First-principles data

[r2SCAN+rVV10] clean ruthenium (0001) surface, reaction HfCp(NMe2)3 → C11H22HfN3* + H* (by C-H scission; HfCp(NMe2)3 = (cyclopentadienyl)tris(dimethylamido)hafnium) at a full inhibitor layer of methanethiol (bound by MeSH → CH3S* + ½ H2; 6.3 per nm²), 1.57 nm² cell (remark: an unconfirmed saddle; the inhibitors move aside, over an unknown barrier): transition-state C–H distance (reacting atoms) = 1.93 Å, transition-state H–Ru distance (reacting atoms) = 1.77 Å, transition-state C–Ru distance (reacting atoms) = 2.94 Å